## α-quartz SiO2(10-10) surface with 7.6 vicinal Si-OH groups per nm², etch step (*O)2SiF2 + HF(g) + HF(g) → (*O)SiF3 + *OH + HF(g) (HF breaking the Si-O back bond, with a second HF as the proton's relay; once the site has reacted with 1 HF), simulation box with 1.31 nm² in-plane area
transition-state theory on HSE06-D3(BJ)//r2SCAN+rVV10 with a CCSD(T) cluster correction results
remark: r2SCAN+rVV10 missed its lab check on barriers; a higher saddle may lie on the way
base-10 logarithm of the first-order rate constant in s⁻¹ for reaction of the adsorbed reactant at 25 °C: -22.7
base-10 logarithm of the first-order rate constant in s⁻¹ for reaction of the adsorbed reactant at 250 °C: -8.4
base-10 logarithm of the first-order rate constant in s⁻¹ for reaction of the adsorbed reactant at 600 °C: -0.8